First-principles data

When an In atom (with a share of the trapped electrons; neighbours O at 2.14, 2.21, 2.22 and 2.36 Å; H at 1.96 Å; nearest metal Zn at 2.80 Å; 1.93 Å from the defect) at an O vacancy with one H 2.2 Å away (charge -1; as H on metal; the missing O was bonded to 2 In and 1 Ga; the metals nearest to the vacant site are In at 1.4 Å, In at 1.9 Å, Ga at 2.9 Å, Zn at 3.0 Å and Ga at 3.1 Å) in low-density a-InGaZnO4 model with ρ = 5.53 g·cm⁻³ is calculated with HSE06 ΔSCF on r²SCAN geometries (remark: not checked against measurements; a learned potential made the glass; it may ionize in a larger cell; metals trap two of the electrons, and in HSE06 such forms are almost never as stable as charge +1; without the cell's charged background, about 0.2 eV higher per unit of positive charge), the In 3d core-level shift (CLS) from the mean In binding energy in the pristine film is -0.47 eV. When an In atom (neighbours O at 2.07, 2.17, 2.18 and 2.28 Å; H at 1.75 Å; nearest metal Ga at 3.22 Å; 1.75 Å from the defect) at interstitial H (charge -1; as H on metal; nearest metals In at 1.8 Å, Ga at 2.5 Å, Zn at 2.7 Å, In at 3.0 Å and Ga at 3.1 Å) in a-InGaZnO (In:Ga:Zn = 3:2:1) is calculated with r²SCAN ΔSCF (remark: not checked against measurements; a learned potential made the glass; usually not the lowest form at this charge; without the cell's charged background, about 0.2 eV higher per unit of positive charge), the In 3d core-level shift (CLS) from the mean In binding energy in the pristine film is -0.23 eV. When an In atom (with a share of the trapped electrons; neighbours O at 2.15 and 2.55 Å; H at 2.34 Å; nearest metal Zn at 2.95 Å; 2.34 Å from the defect) at an O vacancy with one H 3.7 Å away (charge -1; as H on metal; the missing O was bonded to 1 In, 1 Ga and 1 Zn; the metals nearest to the vacant site are In at 2.2 Å, In at 2.6 Å, Ga at 3.3 Å, Zn at 3.6 Å and Ga at 3.8 Å) in a-InGaZnO (In:Ga:Zn = 2:1:1) is calculated with r²SCAN ΔSCF (remark: not checked against measurements; a learned potential made the glass; it may ionize in a larger cell; metals trap two of the electrons, and in HSE06 such forms are almost never as stable as charge +1; includes a lasting rearrangement of the glass; without the cell's charged background, about 0.2 eV higher per unit of positive charge), the In 3d core-level shift (CLS) from the mean In binding energy in the pristine film is -0.57 eV. When an In atom (with a share of the trapped electrons; neighbours O at 2.02, 2.16 and 2.29 Å; nearest metal In at 2.89 Å; 2.79 Å from the defect) at interstitial H (charge -1; as a hydroxyl; nearest metals Zn at 2.6 Å, In at 2.6 Å, In at 2.7 Å, In at 2.8 Å and In at 2.8 Å) in amorphous oxide of In and Zn in the atomic ratio 5:1 is calculated with r²SCAN ΔSCF (remark: not checked against measurements; a learned potential made the glass; it may ionize in a larger cell; metals trap two of the electrons, and in HSE06 such forms are almost never as stable as charge +1; includes a lasting rearrangement of the glass; without the cell's charged background, about 0.2 eV higher per unit of positive charge), the In 3d core-level shift (CLS) from the mean In binding energy in the pristine film is -0.26 eV. We ran HSE06 ΔSCF on an In atom (bonded to 5 O at 2.05 to 2.36 Å; 3.3 Å from the defect's centre; 0.4 Å into the amorphous In3GaZn2O8 from the interface) at C on O's site with added H (charge +7; 0.6 Å into the amorphous In3GaZn2O8 from the interface) in a stack of amorphous In3GaZn2O8 with an amorphous Al2O3 overlayer (remark: atoms' shifts narrowly missed their lab check; one small model of the interface; includes a wider rearrangement of the stack; an unsure alignment; atoms move off their sites) and found that its defect-induced shift in the In 3d binding energy of the same atom is 1.31 eV.